{"compound": "ZrZn5", "space_group": "Cmmm", "method": "DFT (r2SCAN)", "bulk modulus [GPa]": 101}